Calculated properties

| formula | symmetry | system | method | remark | result |
|---|---|---|---|---|---|
| polar orthorhombic hafnium(IV) oxide | Pca2_1 | (Mg_Hf–H_i) defect complex, 0 charge state, S = 1/2, symmetry close to C1 | DD-PBE0 on HSE06 geometries | this charge is never the stable one; the electron may be partly the host's own | total net spin on hydrogen atoms 0.00 electrons; total net spin on hafnium atoms -0.02 electrons; total net spin on magnesium atoms -0.01 electrons; total net spin on oxygen atoms 1.03 electrons |
| hafnium zirconate | Pc | (Ti_Hf–H_i) defect complex, polar orthorhombic structure, Hf and Zr in alternate (001) atomic planes, charge -3, spin quantum number 1, close to C1 point symmetry | r2SCAN on HSE06 geometries | - | total net spin on hydrogen atoms 0.02 electrons; total net spin on hafnium atoms 0.04 electrons; total net spin on oxygen atoms 0.23 electrons; total net spin on titanium atoms 1.57 electrons; total net spin on zirconium atoms 0.14 electrons |
| monoclinic zirconium(IV) oxide | P2_1/c | (Nb_Zr–H_i) defect complex, +1 charge state, S = 1/2, symmetry close to C1 | DFT-HSE06 | - | total net spin on hydrogen atoms 0.02 electrons; total net spin on niobium atoms 0.76 electrons; total net spin on oxygen atoms 0.19 electrons; total net spin on zirconium atoms 0.04 electrons |